{"compound": "ZnGeO3 ilmenite", "system": "(10-11) face, t_film = 16.5 Å", "method": "r2SCAN+D3(BJ)", "calculated smallest direct gap [eV]": 2.477}
{"compound": "MnCo3Se4", "space_group": "P-43m", "system": "Fe substituting for Mn, 1 in 4", "method": "DFT-HSE06", "remark": "doubtful", "net spin moment of the cell [μB]": 21}
{"compound": "Cd2Hg3Se2Te3", "space_group": "Cm", "system": "neutral Se-on-Te antisite (next to 1 Cd and 3 Hg), 30-atom cell", "method": "DFT-r2SCAN", "mean outward shift of the defect site's first shell of neighbours [Å]": -0.125, "largest shift of a host atom [Å]": 0.181}
{"compound": "triclinic Pb8STe7", "space_group": "No. 2", "system": "neutral Te_Pb center (site 4 of 4), 32-atom supercell, elemental reference states", "method": "optB86b-vdW", "remark": "doubtful: it includes the strain energy of another functional's geometry", "formation energy [eV]": 1.90}
{"compound": "Hf4Nb2C3N3", "space_group": "P2/m", "system": "neutral Hf vacancy (site 2 of 2), 24-atom cell, from the pure elements", "method": "DFT-HSE06", "remark": "doubtful: it includes the strain energy of another functional's geometry", "formation energy [eV]": 5.01}
{"compound": "RhCo", "space_group": "I41/amd", "system": "(100) surface, 7.2 Å film", "method": "DFT-r2SCAN", "density of states within about 0.2 eV of the Fermi level [states/eV per atom]": 0.858, "spin polarisation near the Fermi level [%]": -46.61, "largest spin moment on one atom [μB]": 2.218}
{"compound": "trigonal Ta2N", "space_group": "No. 162", "system": "Ba_Ta center, 1 out of 18", "method": "PET-MAD-S 1.6 (machine-learned potential)", "substitution energy [eV]": 5.68}
{"compound": "tetragonal SrTaIr", "space_group": "No. 129", "method": "MVS", "calculated band gap [eV]": 0.00}
{"compound": "rhombohedral Zr5SeO7", "space_group": "No. 160", "method": "MACE-MPA-0 (machine-learned potential)", "remark": "doubtful: it relaxed to a cell whose proportions differ from the given one's by over 8%", "formation energy [eV/atom]": -2.77}
{"compound": "Au4CuGa", "space_group": "Cmmm", "system": "(010) surface, 10.9 Å film", "method": "DFT-r2SCAN", "work function [eV]": 4.92}
{"compound": "monoclinic Pd5Zn", "space_group": "No. 12", "method": "r2SCAN+SOC", "calculated band gap [eV]": 0.00}
{"compound": "Y4Sn3", "space_group": "I-43d", "system": "neutral Sn-on-Y antisite, 28-atom cell", "method": "r2SCAN+SOC", "density of states within about 0.4 eV of the Fermi level [states/eV per atom]": 0.368}
{"compound": "rhombohedral Ag3Cu7", "space_group": "No. 166", "system": "Mn_Cu center (site 1 of 4), with 4.76% manganese", "method": "DFT-PBEsol", "density of states within about 0.4 eV of the Fermi level [states/eV per atom]": 0.318, "spin polarisation near the Fermi level [%]": -6.12, "net spin moment of the cell [μB]": 3.853, "largest spin moment on one atom [μB]": 3.611}
{"compound": "monoclinic Ca5S4Se", "space_group": "No. 12", "system": "(010) face, t_film = 8.0 Å", "method": "TASK", "ionization potential [eV]": 4.57}
{"compound": "tetragonal Zr5Ru4Ni", "space_group": "No. 123", "system": "(110) face, t_film = 9.1 Å", "method": "HISS", "density of states within about 0.2 eV of the Fermi level [states/eV per atom]": 0.575}
{"compound": "cubic ScRhZn4", "space_group": "No. 216", "method": "DFT-HSE06", "calculated widest gap near the Fermi level [eV]": 0.577, "calculated gap between filled and empty levels [eV]": 0.577}
{"compound": "hexagonal MgGa2", "space_group": "No. 194", "system": "(0001) face, t_film = 10.2 Å", "method": "r2SCAN+SOC", "density of states within about 0.2 eV of the Fermi level [states/eV per atom]": 0.320}
{"compound": "Th2S2SeH2", "system": "Te_Se center in a sheet, 1 out of 4", "method": "DFT-r2SCAN", "electron affinity [eV]": 4.28}
{"compound": "hexagonal Sr2NiCu", "space_group": "No. 194", "method": "DFT-r2SCAN", "volume [Å³/atom]": 30.0}
{"compound": "orthorhombic CuBi", "space_group": "No. 51", "system": "free-standing 2D crystal, 2 ML", "method": "r2SCAN+D3(BJ)", "mean distance to the nearest neighbour [Å]": 2.636, "height between the outermost atoms [Å]": 12.95, "mean spacing of the layers [Å]": 7.986}
{"compound": "YNiSiN", "system": "(100) film, about 7 Å thick (on the ordered crystal's own axes)", "method": "DFT (LDA)", "density of states within about 0.2 eV of the Fermi level [states/eV per atom]": 0.543}
{"compound": "tetragonal TiMoC", "space_group": "No. 109", "system": "(110) face, t_film = 7.5 Å", "method": "r2SCAN+SOC", "surface energy [J/m2]": 2.92}
{"compound": "cubic Hg3Se2Cl2", "space_group": "No. 199", "system": "As_Se center, 1 out of 8", "method": "PBEsol+D3(BJ)", "remark": "doubtful: it includes the strain energy of another functional's geometry", "substitution energy [eV]": 1.92}
{"compound": "tetragonal Cs2ReFBr5", "space_group": "No. 107", "system": "(100) face, t_film = 14.9 Å", "method": "HISS", "remark": "not the ground state", "calculated band gap [eV]": 3.49}